4H-silicon carbide, Fe_i defect, net spin 1 μB at charge -1 and 0 μB at charge -2 by r2SCAN (remark: such barriers missed their lab check, and real ones can be far lower) → classical capture barrier from the configuration-coordinate curves (electron capture at charge -1) 0.00 eV, Marcus capture barrier (electron capture at charge -1) 0.00 eV
oxygen interstitial in low-density a-InGaZnO4 with a density of 5.53 g cm⁻³, at a site where it rests at charge 0 as a peroxide ion, with O bonded to Zn at 1.96 Å, In at 2.13 Å, and O bonded to In at 2.18 Å, In at 2.24 Å, In at 2.33 Å by HSE06 (remark: a learned potential made the glass; not checked against measurements, and a related check on crystals missed; one site in one model; includes a lasting rearrangement of the glass) → transition level above valence band (0/-2) 1.86 eV
hexagonal boron nitride, (H_i–H_i) defect complex, at the measured lattice, charge +1, spin 1/2, about Cs symmetry by HSE06 (remark: this charge is never the stable one) → net spin on all the B atoms 0.09 electrons, net spin on all the H atoms 0.35 electrons, net spin on all the N atoms 0.55 electrons
α-cristobalite SiO2(101) with 2.4 OSiMe3 and 2.4 OH per nm², C atom (in C2H4O2; bonded to 2 O and C, and to C of the surface) of reacted acetic acid (turned into C3H7O2 (with CH3 from the slab, on Si)), coverage 0.61 per nm² by r2SCAN+rVV10 (remark: one of several forms of this termination; other products may be lower) → shortest bond length C-O 1.40 Å, longest bond length C-O 1.44 Å, bond length C-C 1.52 Å, bond length C-C (to the surface) 1.52 Å, height above the adsorbate-free surface's top heavy atom -0.9 Å
(-111)-oriented monoclinic HfO2 after surface hydroxylation (2.3 × 10¹⁴ terminal and 2.3 × 10¹⁴ bridging OH groups/cm²), surface Hf atom (bonded to 6 O, and to Cl of the adsorbate; 1.6 Å below the adsorbate-free surface's top heavy atom; one of 2 alike) beside the adsorbed product of the step O-H* + SiCl4 → O-SiCl3* + HCl, coverage 0.76 per nm² by r2SCAN ΔSCF on r2SCAN+rVV10 geometries (remark: its lab check passed, but had no case like this; its calibration, in a metal, may not carry over; the product may have lower forms; less sure for a transition metal in a compound) → core-level Hf 4f7/2 binding energy (from the vacuum level of the adsorbate-free surface, calibrated to one measured line) 21.57 eV
loss of one I atom from adsorbed SiHI to the surface, forming SiH* and I*, on Si-terminated MoSi2(112) in the tetragonal phase by harmonic transition-state theory on rev-vdW-DF2 (remark: this method missed its lab check on barriers; the surface itself rearranges) → log10 of the forward rate constant in s⁻¹ (200 °C) 11.6, log10 of the forward rate constant in s⁻¹ (300 °C) 11.8, log10 of the forward rate constant in s⁻¹ (400 °C) 12.0, log10 of the backward rate constant in s⁻¹ (300 °C, per site at unit coverages) 8.7
added Al atom in a-Na2Si2O5, charge 0, mean over cells' lowest sites by r2SCAN (remark: a learned potential made the glass; charge or spin leaves the guest in some cells) → Bader charge of Al 2.59 e, net spin moment 1 μB
the first transition state in the aqueous cleavage of the Al-O bond of AlF2(H2O)-OAl(OH)2(H2O) (a cluster model of Al2O3) by H3PO4, 3 further explicit waters, etchant at 1 mol/L, a path on which the metal first binds the new group; at this point: Al-O forms by ωB97M-V/SMD//B3LYP-D4 → Al-O Wiberg bond order (bond to the leaving group) 0.45, intrinsic atomic orbital charge on the central Al 1.62 e, intrinsic atomic orbital charge on the leaving O -0.90 e, Al-O Wiberg bond order (forming bond) 0.16